Simulation summary

ordered Mg0.25Cd0.25Zn0.5S in I-42m, no. 121 by r2SCAN+rVV10 => E_f -1.08 eV per atom
cadmium cyanamide (CdCN2) in R-3m, no. 166 by r2SCAN meta-GGA => E_f -0.02 eV per atom
SrCaI4 in Cmmm, no spin by r2SCAN+rVV10 => E_f -1.85 eV per atom
Ag8In7RhTe8Se8 in C2 by r2SCAN+rVV10 => E_f -0.34 eV per atom
Ba7MnTa16O48 in P-31m by r2SCANh => E_f -3.21 eV per atom
VSCl in Pmmn, no. 59 by HSE06+D3 => E_f -1.46 eV per atom
Ba3TaAs3O in Pnma, no. 62 by r2SCAN+rVV10 => E_f -1.70 eV per atom
Cu2AgSn in P63/mmc, no. 194 by r2SCAN meta-GGA => E_f 0.07 eV per atom
Ca2CuO2Br2 in I4/mmm, no. 139 by r2SCAN+rVV10 => E_f -2.20 eV per atom
CsCuHfTe3 in P21/m, no. 11 by r2SCAN+rVV10 => E_f -0.93 eV per atom
Sm3Ga5O12 in Ia-3d by r2SCAN meta-GGA => E_f -2.79 eV per atom
BiInO4 in Cmmm by r2SCAN+rVV10 => E_f -1.36 eV per atom
Ta4GaC2 in Cmcm, no. 63 by GGA-PBEsol => E_f -0.56 eV per atom
Ba7RhTi20O36 in P1, no. 1 by r2SCAN+U => E_f -2.97 eV per atom
ThFeAsN in P4/nmm, no. 129 by r2SCAN meta-GGA => E_f -1.25 eV per atom
CaSc2Rh3 in P4/mmm, no. 123 by r2SCAN meta-GGA => E_f -0.85 eV per atom